PBEsol on HSE06 bands+SOC run on Al3 N4 Sc1 (Amm2), -0.8% axial strain in the [010] direction finished: electron mobility at 300 K (mean over directions) = 388.2 cm²/(V s), electron mobility at 300 K (along the stress) = 458.2 cm²/(V s), electron mobility at 300 K (across the stress, on average) = 353.2 cm²/(V s)
PBEsol on HSE06 bands+SOC run on MgZnO2 (Cmmm), -0.5% biaxial strain in the (001) plane finished: electron mobility at 300 K (mean over directions) = 274.7 cm²/(V s), electron mobility at 300 K (in the strained plane, on average) = 263.9 cm²/(V s), electron mobility at 300 K (normal to the strained plane) = 296.4 cm²/(V s)
PBEsol on HSE06 bands+SOC run on Al3 As1 N1 P1 (Imm2), biaxially strained by -3% in the (001) plane (remark: doubtful) finished: electron mobility at 300 K (mean over directions) = 1151 cm²/(V s), electron mobility at 300 K (in the strained plane, on average) = 972.3 cm²/(V s), electron mobility at 300 K (normal to the strained plane) = 1509 cm²/(V s), hole mobility at 300 K (mean over directions) = 48.09 cm²/(V s), hole mobility at 300 K (in the strained plane, on average) = 71.33 cm²/(V s), hole mobility at 300 K (normal to the strained plane) = 1.631 cm²/(V s)
PBEsol on HSE06 bands+SOC run on S1 Se1 Zr1 (P3m1), biaxially strained by +2% in the (0001) plane finished: electron mobility at 300 K (mean over directions) = 19.58 cm²/(V s), electron mobility at 300 K (in the strained plane, on average) = 25.30 cm²/(V s), electron mobility at 300 K (normal to the strained plane) = 8.136 cm²/(V s), hole mobility at 300 K (mean over directions) = 34.02 cm²/(V s), hole mobility at 300 K (in the strained plane, on average) = 20.39 cm²/(V s), hole mobility at 300 K (normal to the strained plane) = 61.27 cm²/(V s)
PBEsol on HSE06 bands+SOC run on CdI2-type hafnium diselenide, -2.4% axial strain in the [11-20] direction finished: electron mobility at 300 K (mean over directions) = 50.59 cm²/(V s), electron mobility at 300 K (along the stress) = 91.93 cm²/(V s), electron mobility at 300 K (across the stress, on average) = 29.91 cm²/(V s), hole mobility at 300 K (mean over directions) = 114.5 cm²/(V s), hole mobility at 300 K (along the stress) = 186.3 cm²/(V s), hole mobility at 300 K (across the stress, on average) = 78.58 cm²/(V s) [experimental value: HfSe2 (P-3m1): electron mobility 1.589 cm²/(V s) (single crystal, Hall mobility, n-type, iodine-transported crystal, Hall effect)]
PBEsol on HSE06 bands+SOC run on chalcopyrite silver aluminum sulfide finished: electron mobility at 300 K (mean over directions) = 327.8 cm²/(V s), electron mobility at 300 K (in the basal plane) = 325.6 cm²/(V s), electron mobility at 300 K (along c) = 332.2 cm²/(V s)
PBEsol on HSE06 bands+SOC run on Al2PSb (R3m), at 2 GPa finished: electron mobility at 300 K (mean over directions) = 370.6 cm²/(V s), electron mobility at 300 K (in the basal plane) = 389.5 cm²/(V s), electron mobility at 300 K (along c) = 332.9 cm²/(V s)
PBEsol on HSE06 bands+SOC run on Al2 Ga1 N3 (Imm2) finished: electron mobility at 300 K (mean over directions) = 466.6 cm²/(V s), hole mobility at 300 K (mean over directions) = 37.65 cm²/(V s)